Within HSE06, a tungsten-for-lanthanum substitution (WLa) in T′-lanthanum cuprate in I4/mmm (1 of 10 replaced) is found to have a density of states within about 0.4 eV of the Fermi energy of 0.064 states/eV per atom.